Crystal, Case, Method, Remark, Result
tetragonal ZrO2 (P42/nmc) with cation sites 6.25% occupied by Al and O sites 1.56% vacant for compensation and 3.12% vacant uncompensated, "fully relaxed, single Zr30Al2O61 SQS", HSE06 hybrid DFT, not checked against measurements, calculated electronic band gap (counting any defect levels) 2.07 eV
Pca2_1 ZrO2 (111) slab in vacuum (5 cation layers), "polar axis along c, 3 H2O adsorbed on each surface and 1 H⁺ transferred from the positive to the negative surface per 46 Å² cell", r²SCAN+rVV10, not checked against measurements, average cation Bader charge in cation layer 1 (counted from the positive polar surface) 2.67 e; average cation Bader charge in cation layer 2 (counted from the positive polar surface) 2.68 e; average cation Bader charge in cation layer 3 (counted from the positive polar surface) 2.68 e; average cation Bader charge in cation layer 4 (counted from the positive polar surface) 2.68 e; average cation Bader charge in cation layer 5 (counted from the positive polar surface) 2.68 e